{"formula": "Ca2InTaO6", "sg": "C2/m, #12", "xc": "r²SCAN+SOC", "valence spin splitting [meV]": 0.00, "valence spin splitting coefficient α [eV Å]": 0.00, "conduction spin splitting [meV]": 0.00, "conduction spin splitting coefficient α [eV Å]": 0.00}